Calculated properties

| compound | space group | method | crystal density [g cm⁻³] | energy relative to competing phases [meV/atom] | cohesion energy [eV per atom] | density of states at the Fermi level [per eV per atom] |
|---|---|---|---|---|---|---|
| AlHfPd | P-62m, no. 189 | DFT (r2SCAN) | 9.98 | -24 | 5.45 | 0.25 |